First-principles data

With ωB97X-D3(BJ), we obtain for gaseous InMe(dmae) (name: (2-dimethylaminoethoxo)(methyl)indium) a Hirshfeld atomic charge of In of 0.34 e, a Hirshfeld (stockholder) charge of the coordinated methyl group of -0.18 e, a Hirshfeld charge on the 2-dimethylaminoethoxo ligand of -0.16 e, an unpaired spin population on indium from Hirshfeld analysis of 0.68, a methyl Hirshfeld spin population of 0.19 and a Hirshfeld spin population on the 2-dimethylaminoethoxo ligand of 0.13.

With ωB97X-D3(BJ), we obtain for gaseous InS⁻ (singlet, anion of: indium monosulfide) a Hirshfeld atomic charge of In of -0.21 e and a Hirshfeld atomic charge of S of -0.79 e.